Computed values

compound & symmetry & case & functional & formation energy [eV] \\
\hline
CrFeO3 & R-3 & neutral Fe vacancy, 40-atom cell, from the pure elements & PBEsol & 1.62 \\